Calculated properties

S4 Ta1 W1 (Pm, no. 6), sheet, 2 layers / rev-vdW-DF2 / density of states within about 0.2 eV of the Fermi energy 0.460 states/eV per atom
B1 yttrium monobismuthide (001), 9.4 Å film / WC / density of states within about 0.2 eV of the Fermi energy 0.146 states/eV per atom
B4 Os1 Ru1 (110) (Pmm2, no. 25), 9.7 Å film / PBEsol / density of states within about 0.2 eV of the Fermi energy 0.310 states/eV per atom
In2 Ni3 Sb2 (001) (C2/m, no. 12), 10.3 Å film / PBE / density of states within about 0.2 eV of the Fermi energy 0.643 states/eV per atom
B2 nickel monoaluminide / revPBE / density of states within about 0.2 eV of the Fermi energy 0.424 states/eV per atom / average band velocity magnitude at E_F 7.274 10⁵ m/s
Rh3 Te2 (100) (Cmcm, no. 63), 7.4 Å film / PBE / density of states within about 0.2 eV of the Fermi energy 0.537 states/eV per atom
FeSb (P63/mmc), (11-20) surface, 4.0 Å film / PBE / density of states within about 0.2 eV of the Fermi energy 1.323 states/eV per atom / spin polarization around the Fermi energy -55.51 % / largest atomic spin magnetic moment 2.178 μ_B
3R-niobium(IV) sulfide / PBE / density of states within about 0.2 eV of the Fermi energy 0.860 states/eV per atom / average band velocity magnitude at E_F 2.494 10⁵ m/s
Au1 Li2 Sn1 (F-43m, no. 216) / PBE+D3 / density of states within about 0.2 eV of the Fermi energy 0.239 states/eV per atom / average band velocity magnitude at E_F 11.10 10⁵ m/s
Co1 Si1 Ti1 (001) (Pnma, no. 62), 6.9 Å film / r2SCAN / density of states within about 0.2 eV of the Fermi energy 1.044 states/eV per atom
L12 MnZn3 (111), 8.8 Å film / optB86b-vdW (remark: not the ground state) / density of states within about 0.2 eV of the Fermi energy 0.626 states/eV per atom / largest atomic spin magnetic moment 3.534 μ_B
S2 Se2 Sn1 Zr1 (P2/m, no. 10), sheet, 1 layer / PBE+D3(BJ) / density of states within about 0.2 eV of the Fermi energy 0.158 states/eV per atom
Cd1 Li3 (110) (Fm-3m, no. 225), 13.9 Å film / PBEsol / density of states within about 0.2 eV of the Fermi energy 0.487 states/eV per atom
MoReS4 (C2/m), sheet, 1 layer / PBE / density of states within about 0.2 eV of the Fermi energy 0.521 states/eV per atom
TiNbO4 (Cmmm), (010) surface, 6.7 Å film / PBEsol / density of states within about 0.2 eV of the Fermi energy 0.626 states/eV per atom
ZrTiSi4 (Pmmn), (010) surface, 3.6 Å film / r2SCAN (remark: doubtful) / density of states within about 0.2 eV of the Fermi energy 0.376 states/eV per atom
iron diantimonide (010) (Pnnm, no. 58), 9.6 Å film / PBEsol (remark: doubtful) / density of states within about 0.2 eV of the Fermi energy 0.841 states/eV per atom
Pt1 Se1 Te1 (P3m1, no. 156) / r2SCAN / density of states within about 0.2 eV of the Fermi energy 0.276 states/eV per atom
δ′-dititanium nitride (001) (I4_1/amd, no. 141), 4.4 Å film / PBEsol / density of states within about 0.2 eV of the Fermi energy 0.571 states/eV per atom
Au (Fm-3m), (001) surface, 6.1 Å film / PBEsol / density of states within about 0.2 eV of the Fermi energy 0.312 states/eV per atom
B2 LuAu (Pm-3m, no. 221) / PBEsol / density of states within about 0.2 eV of the Fermi energy 0.482 states/eV per atom / average band velocity magnitude at E_F 7.204 10⁵ m/s
C3 Hf1 Ta2 (10-10) (P-3m1, no. 164), 5.5 Å film / PBEsol / density of states within about 0.2 eV of the Fermi energy 0.539 states/eV per atom
Co3ZnSi5 (P3m1), (11-20) surface, 7.6 Å film / WC / density of states within about 0.2 eV of the Fermi energy 0.547 states/eV per atom
Ge2 Si2 Ta1 W1 (100) (C2/m, no. 12), 16.4 Å film / PBEsol / density of states within about 0.2 eV of the Fermi energy 0.499 states/eV per atom